Simulation summary

SnCaSr₂Te₄ (P2/m) by r²SCAN+rVV10 -> m* of holes at 15° from the normal to (001) 0.63 m₀, hole eff. mass (b direction) 1.6 m₀, hole effective mass at 15° from the a axis 3.2 m₀
PdFe₂TlCl₈ (C2/m) by r²SCAN+U+rVV10 -> hole eff. mass (b direction) 0.94 m₀, hole effective mass along the a axis 3.7 m₀
Fe2VBr8 (C2/m) by r²SCAN+U+rVV10 -> hole effective mass along c 2.3 m₀, hole eff. mass (b direction) 9.3 m₀
TlBa2Cr2F11 (I4/mmm) by r²SCAN+U -> hole effective mass in the ab plane 30 m₀
Cs2SnAs2O6 (P-3m1) by DFT (r2SCAN) -> hole effective mass in the ab plane 3.2 m₀, hole effective mass along c 2.0 m₀
C₆H₁₄F₂MoN₂O₄ (C2/c) by r²SCAN+rVV10 -> m* of holes at 2° from the normal to (100) 6.3 m₀, hole eff. mass (b direction) 11 m₀, hole effective mass m_h* at 2° from [001] 30 m₀
C₁₂H₂₄N₂O₂ (P2₁/c) by r²SCAN+rVV10 -> hole effective mass m_h* at 4° from [001] 7.9 m₀, hole eff. mass (b direction) 14 m₀, m* of holes at 4° from the normal to (100) 42 m₀
VRb₂Se₃ (C2/m) by r²SCAN+rVV10 -> hole eff. mass (b direction) 2.0 m₀, hole effective mass along c 25 m₀
TiMnLaSrO₆ (P1) by r²SCAN+U -> effective hole mass at 9 degrees from the direction perpendicular to the a–c plane 1.6 m₀, m*_h (21° off [111̄]) 1.7 m₀, m*_h (11° off [111]) 2.4 m₀
AlCsS₃ (Cc) by r²SCAN+rVV10 -> hole effective mass perpendicular to the bc plane 1.8 m₀, hole eff. mass (b direction) 1.8 m₀, hole effective mass along c 3.0 m₀
PmF₃ (I4/mmm) by DFT (r2SCAN) -> hole effective mass in the ab plane 7.7 m₀, hole effective mass along c 9.3 m₀
C14H28CuN2O12S2 (P-1) by r²SCAN+rVV10 -> effective mass of holes in the [11̄0] direction 1.8 m₀, hole effective mass m_h* at 2° from [001] 22 m₀
Np₃YCs₄S₈ (R3̄m) by r²SCAN+rVV10 -> hole effective mass in the ab plane 1.0 m₀, hole effective mass along c 14 m₀
Rh₂La₅O₁₂ (C2/m) by DFT (r2SCAN) -> hole effective mass at 2° from the a axis 6.2 m₀, hole eff. mass (b direction) 9.2 m₀, m* of holes at 2° from the normal to (001) 21 m₀
Bi₂YTlO₆ (R3) by DFT (r2SCAN) -> hole effective mass in the ab plane 4.9 m₀, hole effective mass along c 6.9 m₀
MoAl₂Ac₃O₉ (P3̄m1) by r²SCAN+U -> hole effective mass in the ab plane 2.4 m₀
Ba₂CaH₆P₄O₁₆ (P2₁/c) by DFT (r2SCAN) -> hole effective mass at 2° from the a axis 6.0 m₀, m* of holes at 2° from the normal to (001) 44 m₀
K3MnH5 (I4/mcm) by DFT (r2SCAN) -> hole effective mass in the ab plane 14 m₀, hole effective mass along c 19 m₀
C₁₄H₁₄Cu₂I₂N₄ (C2/c) by r²SCAN+rVV10 -> hole eff. mass (b direction) 39 m₀
Hg₂Rb₃F₇ (I4/mmm) by DFT (r2SCAN) -> hole effective mass in the ab plane 1.0 m₀
BaGa2O4 (P63) by DFT (r2SCAN) -> hole effective mass along c 2.1 m₀
Ba5Ru2O9Br2 (P63/mmc) by DFT (r2SCAN) -> hole effective mass in the ab plane 7.2 m₀
V₂UAg₂Se₆ (C2/m) by DFT (r2SCAN) -> hole eff. mass (b direction) 1.8 m₀, m*_h (14° off [101̄]) 2.1 m₀, m*_h (16° off [101]) 4.0 m₀
AuPdF₆ (P1̄) by DFT (r2SCAN) -> m*_h (15° off [011̄]) 0.68 m₀, m*_h (11° off [011]) 6.2 m₀